First-principles data

Within WC, trigonal TaMoN (tantalum molybdenum nitride) in P3m1, trigonal is found to have an electronic density of states near the Fermi level (within about 0.2 eV) of 0.614 states/eV per atom and a mean magnitude of the group velocity on the Fermi surface of 5.567 10⁵ m/s.
A sheet of Bi2Te3 was studied in PBEsol+D3, where its CBM depth below vacuum equals 4.32 eV.
monoclinic In<sub>4</sub>AlGaN<sub>6</sub> (indium aluminum gallium nitride) in Cm, monoclinic was studied in DFT (r2SCAN), where its cell length a equals 12.59 Å, its b equals 3.391 Å, its unit-cell parameter c equals 8.066 Å, its ρ<sub>calc</sub> equals 6.386 g/cm³, its mean nearest-neighbor separation equals 2.015 Å and its β (conventional cell) equals 104.8 deg.
Within HSE06@PBE, a sheet of WMoSeS2Te (+0.8% uniaxial strain along a shortest lattice vector) (remark: doubtful) is found to have a CBM depth below vacuum of 4.13 eV.